First-principles data

compound; symmetry; system; method; remark; result
Ta; Im-3m; under a constant hydrostatic tension of 2 GPa, in tension along [111], other stresses relaxed, stress and strain counted from the hydrostatic state; r²SCAN; "the structure may change to another form before the highest stress; past the first instability in r2SCAN"; "strain enthalpy (at 35% tensile strain) 631.6 meV/atom; strain enthalpy (at 37.5% tensile strain) 700.8 meV/atom; strain enthalpy (at 40% tensile strain) 769.3 meV/atom; strain enthalpy (at 42.5% tensile strain) 835.0 meV/atom"
aluminum; Fm-3m, No. 225; under a constant hydrostatic pressure of 4 GPa, in tension along [100], other stresses relaxed, stress and strain counted from the hydrostatic state; r²SCAN; -; "strain enthalpy (at 1% tensile strain) 0.6 meV/atom; strain enthalpy (at 2.5% tensile strain) 3.5 meV/atom; strain enthalpy (at 5% tensile strain) 13.3 meV/atom; strain enthalpy (at 7.5% tensile strain) 28.9 meV/atom; strain enthalpy (at 10% tensile strain) 49.6 meV/atom; strain enthalpy (at 12.5% tensile strain) 74.9 meV/atom"